[r2SCAN meta-GGA] La3Ni3Zn (Cmcm): Zn-site Vzz = 8.60 ×10²¹ V/m², EFG asymmetry parameter η at the Zn site = 0.51, modulus of the zinc nuclear quadrupole coupling e²Qq/h = 25.4 MHz, maximum zinc nuclear quadrupole resonance (NQR) frequency = 7.28 MHz
[r2SCAN meta-GGA] cubic LaZn₁₃ (No. 226): ε2^inter(0.5 eV) = 47, ε2^inter(0.75 eV) = 39, ε2^inter(1 eV) = 35, ε2^inter(1.25 eV) = 40, ε2^inter(1.5 eV) = 40, ε2^inter(2 eV) = 39
[r2SCAN meta-GGA] monoclinic RbNa₂TlI₄ (No. 10): r²SCAN bandgap excluding SOC = 3.55 eV
[r2SCAN meta-GGA] hexagonal Zr₄GeC₃ (No. 194): interband ε2 averaged over 800–2500 nm = 23